Computed values

Calculations on Zn$_{4}$MgS$_{3}$Te$_{2}$ (Imm2, No. 44) with HSE06 yield a computed E$_{g}$^dir of 2.079 eV.
Calculations on In$_{3}$V$_{2}$HfTi$_{6}$ (Cmmm, No. 65) with HSE06 yield a formation energy per atom of -0.10 eV/atom.
Calculations on AgIn$_{4}$LaS$_{8}$ (R3m, No. 160) with HSE06 yield a computed band gap of 0.95 eV.
With r2SCAN, we obtain for TiCo2Ga (Fm-3m) (+3% biaxial strain in the (001) plane) (remark: without LO-TO splitting) an ω$_{max}$(Γ) of 284 cm^-1.
With MS-B86bl, we obtain for ZnNiCoZr (F$\bar{4}$3m, No. 216) (+0.5% uniaxial strain parallel to [111]) an average volume per atom of 13.7 Å³/atom.
Calculations on Li$_{3}$FrS$_{2}$ (P$\bar{3}$m1, No. 164) (-1% (10$\bar{1}$0) biaxial strain) with PBEsol yield a lowest Γ-point phonon frequency excluding acoustic modes (imaginary reported as negative) of -70.08 cm^-1, an average high-frequency dielectric constant of 3.107 and a directionally averaged long-wavelength refractive index of 1.763.
Calculations on In$_{2}$Au$_{4}$YLa$_{5}$ (I4mm, No. 107) (lattice fixed to that of La$_{5}$YAu$_{4}$Ag$_{2}$) with r2SCAN (remark: without LO-TO splitting) yield an ω$_{max}$(Γ) of 152 cm^-1.
Calculations on PbSn$_{3}$Ge$_{4}$Si$_{4}$ (P1, No. 1) with WC yield a computed band gap of 0.00 eV.
With r2SCAN-L, we obtain for RhPt2 (P-3m1) a computed band gap of 0.00 eV.
Calculations on Zn$_{4}$MgS$_{4}$Se (R3m, No. 160) (+2% (0001) biaxial strain) with LC-ωPBE yield a computed band gap of 7.55 eV.
With GFN1-xTB (tight binding), we obtain for GaAl2P3 (Imm2) (+1% biaxial strain in the (001) plane) a strain energy of 1.364 meV/atom and a mean in-plane normal stress in the tension-positive convention of 1.000 GPa.
With PBEsol, we obtain for PdCs$_{2}$ClBr$_{3}$ (Amm2, No. 38) a lowest Γ-point phonon frequency excluding acoustic modes (imaginary reported as negative) of 50.48 cm^-1, an average high-frequency dielectric constant of 2.944 and a directionally averaged long-wavelength refractive index of 1.716.